Simulation summary

Ge3C (P3m1), (11-20) surface, 9.0 Å film
functional: PET-OMAD-S (machine-learned potential)
surface energy per unit area: 0.54 J m-2

tetragonal FeCoMnNi (P4mm), (110) slab, thickness t = 6.1 Å
functional: MEAM (force field)
surface energy per unit area: 1.79 J m-2

monoclinic Ni$_{2}$GeSi (P2$_{1}$), (100) slab, thickness t = 13.8 Å
functional: MACE-MPA-0 (machine-learned potential)
surface energy per unit area: 0.72 J m-2

lautite (CuAsS), (001) slab, thickness t = 8.1 Å
functional: rSCAN
remark: doubtful: it includes the strain energy of another functional's geometry
surface energy per unit area: 1.07 J m-2

monoclinic Ta$_{2}$Nb$_{3}$WC$_{6}$ (C2/m), (100) slab, thickness t = 4.7 Å
functional: GGA-PBE
remark: doubtful: it includes the strain energy of another functional's geometry
surface energy per unit area: 3.20 J m-2

rhombohedral Li$_{2}$GeWO$_{6}$ (R-3), (11-20) slab, thickness t = 7.6 Å
functional: revPBE
remark: doubtful: it includes the strain energy of another functional's geometry
surface energy per unit area: 0.87 J m-2

rhombohedral AgBiPI (R3m), (11-20) slab, thickness t = 4.1 Å
functional: PBEsol+D3(BJ)
remark: doubtful: it includes the strain energy of another functional's geometry
surface energy per unit area: 0.68 J m-2

trigonal InAl$_{3}$N$_{4}$ (P3m1), (11-20) slab, thickness t = 8.0 Å
functional: GGA-PBEsol
surface energy per unit area: 1.80 J m-2